First-principles data

cryolite-type Na$_{3}$NiF$_{6}$; r2SCAN+U; other spins edge below the valence band top: 0.88 eV; other spins edge above the conduction band bottom: 1.49 eV